At the r2SCAN+rVV10 level, a (0001)-oriented surface of thallium antimony ditelluride (TlSbTe<sub>2</sub>) [R-3m] (top layer half a layer of Tl, then Te) shows a Tl surface-atom displacement along the outward normal, referenced to the slab center of -0.28 angstrom. At the PBE0 level, the calcium–beryllium complex (Ca<sub>Ga</sub>–Be<sub>Ga</sub>) in β-gallium sesquioxide [C2/m] shows an ε(0/-) − E<sub>v</sub> of 1.94 eV and an ε(-/2-) − E<sub>v</sub> of 2.23 eV. At the r2SCAN level, a dilute W solute in C49 zirconium disilicide (remark: it replaces Zr; with a chemical potential of -1.97 eV for the replaced atom) shows a dissolution energy from the elemental solute of 0.95 eV. At the r2SCAN with HSE06 band edges level, Cu vacancy in CuZn3InS5 [P1] (site 1a at 0 0 0) shows an ε(0/-) − E<sub>v</sub> of 0.14 eV and an E<sub>c</sub> − ε(0/-) of 2.04 eV.